First-principles data

According to r2SCAN meta-GGA, LaCo4Al (space group Cmmm) has an atomic volume of 15.5 Å³/atom.